Calculated properties

trigonal CsKNaSb (P-3m1); rSCAN; calculated Eg (direct) 0.754 eV
InGa3As2Sb2 (R3m), +3% biaxial strain in the (11-20) plane; r2SCAN0+SOC; calculated Eg (direct) 0.508 eV; mean in-plane stress (negative in compression) 3.840 GPa
Mg2BeS3 (Cc), +3% shear strain between [010] and [001]; HSE06; calculated Eg (direct) 4.629 eV
rhombohedral Cs3Li3P2 (R-3m), in the unit cell of Cs3Li3As2; evGW@r2SCAN; calculated Eg (direct) 2.925 eV